First-principles data

pristine RuAl(110), surface Ru atom (bonded to 6 Al and 4 Ru, and to W and Cl of the adsorbate; 0.2 Å above the adsorbate-free surface's top heavy atom; one of 2 alike) beside reacted WCl6 (split into Cl4W (on Al and Ru) and 2 × Cl (on Al and Ru)), surface coverage 1.00 nm⁻² by r2SCAN+rVV10 (remark: other products may be lower) -> shortest bond length Ru-Al 2.61 Å, longest bond length Ru-Al 2.72 Å, shortest bond length Ru-Ru 2.78 Å, longest bond length Ru-Ru 3.09 Å, bond length Ru-W (to the adsorbate) 2.40 Å, bond length Ru-Cl (to the adsorbate) 2.52 Å